First-principles data

DFT-PBEsol gives monoclinic Ag2 Cu4 In2 Ni1 (#12) (at the lattice parameters of AuCu₄Ag₂In₂) a DOS within ~0.2 eV of EF of 0.397 states/eV per atom.

r²SCAN+rVV10 gives PdSe (R-3m) a DOS within ~0.2 eV of EF of 0.532 states/eV per atom and an average band velocity magnitude at EF of 6.698 10⁵ m/s.

r²SCAN+SOC predicts that cubic Ni3 Pu1 (#221) (remark: doubtful) has a DOS within ~0.2 eV of EF of 0.556 states/eV per atom and a largest on-site spin moment of 4.219 μB.

PBEsol+SOC predicts that monoclinic S2 Se4 Ta1 Ti2 (#8) (at the lattice parameters of TaSn₂S₂Se₄) has a DOS within ~0.2 eV of EF of 0.695 states/eV per atom, a largest on-site spin moment of 0.350 μB and a maximum absolute local orbital moment of 0.042 μB.

DFT (r2SCAN) predicts that cubic Fe1 Mg1 Mn1 V1 (#216) (remark: doubtful) has a DOS within ~0.2 eV of EF of 0.482 states/eV per atom, an average band velocity magnitude at EF of 4.237 10⁵ m/s, a spin polarisation in the vicinity of the Fermi level of 16.77 % and a largest on-site spin moment of 3.587 μB.

DFT (r2SCAN) predicts that orthorhombic Cu2 V1 (#71) has a DOS within ~0.2 eV of EF of 0.631 states/eV per atom and an average band velocity magnitude at EF of 2.735 10⁵ m/s.

DFT (r2SCAN) gives tetragonal Ag4 In1 Sc5 (#123) (+2.25% (001) biaxial strain) a DOS within ~0.2 eV of EF of 0.754 states/eV per atom, a strain energy of 5.715 meV per atom and an avg. in-plane stress (+ = tension) of 2.080 GPa.

r²SCAN+rVV10 predicts that monoclinic WOBr₃ (tungsten oxytribromide) (#12) has a DOS within ~0.2 eV of EF of 0.889 states/eV per atom.

DFT (r2SCAN) predicts that tetragonal Al5 Ni1 Rh1 Ru3 (#99) (remark: doubtful) has a DOS within ~0.2 eV of EF of 0.460 states/eV per atom.

SCAN gives hexagonal C2 Ga1 Hg1 Mn4 (#187) a DOS within ~0.2 eV of EF of 0.347 states/eV per atom, a spin polarisation in the vicinity of the Fermi level of -28.52 % and a largest on-site spin moment of 2.860 μB.

MS-PBEl predicts that TaS2 (R-3m) (-1% uniaxial strain along [0001]) has a DOS within ~0.2 eV of EF of 0.503 states/eV per atom.

DFT-PBEsol predicts that orthorhombic Ag2 Bi3 In1 (#38) (ε_biax = +1.5% in the (001) plane, all other strains zero) has a DOS within ~0.2 eV of EF of 0.429 states/eV per atom, a strain energy of 4.433 meV per atom and an avg. in-plane stress (+ = tension) of 1.826 GPa.

HSEsol predicts that tetragonal Al8 Cu1 (#139) (-1% (001) biaxial strain) has a DOS within ~0.2 eV of EF of 0.279 states/eV per atom, a strain energy of 2.197 meV per atom and an avg. in-plane stress (+ = tension) of -2.139 GPa.

DFT (r2SCAN) gives tetragonal Mo3 Pt2 W3 (#115) (-1.2% (001) biaxial strain) a DOS within ~0.2 eV of EF of 0.750 states/eV per atom, a strain energy of 4.132 meV per atom and an avg. in-plane stress (+ = tension) of -3.291 GPa.

r²SCAN+rVV10 gives tetragonal Al5 Ir2 Ti1 (#139) a DOS within ~0.2 eV of EF of 0.387 states/eV per atom.

DFT-PBEsol predicts that YLuFe2In4 (Amm2) has a DOS within ~0.2 eV of EF of 0.899 states/eV per atom, a spin polarisation in the vicinity of the Fermi level of -45.60 % and a largest on-site spin moment of 2.070 μB.